{"formula": "intermetallic Mg5Ga3", "sg": "Cmmm", "xc": "r2SCAN", "mean Bader charge (Mg) [e]": 1.42, "mean Bader charge (Ga) [e]": -2.37}
{"formula": "Y6GeAs2Se3", "sg": "C2/m", "xc": "r2SCAN", "band centre from the Fermi level (filled shells, As 4s) [eV]": -11.40, "electrons per atom (filled shells, As 4p)": 4.0, "band centre from the Fermi level (filled shells, As 4p) [eV]": -3.26, "electrons per atom (filled shells, Se 4p)": 4.7, "band centre from the Fermi level (filled shells, Se 4p) [eV]": -4.76}